Computed values

At the HSE06 on r2SCAN geometries level, a Ga atom (bonded to 4 O; 3.75 Å from the defect) at an O vacancy holding one H (charge -1; as H on metal; the missing O was bonded to 2 Ga and 1 Zn; nearest metals Ga at 1.6 Å, Zn at 1.6 Å, Ga at 1.9 Å, Zn at 3.6 Å and Ga at 3.8 Å) in InGaZnO<sub>4</sub> (amorphous) (remark: such values missed their lab check; a learned potential made the glass; metals trap two of the electrons, and in HSE06 such forms are almost never as stable as charge +1; includes a lasting rearrangement of the glass) shows a ⁷¹Ga quadrupolar coupling constant C_Q of 12.0 MHz.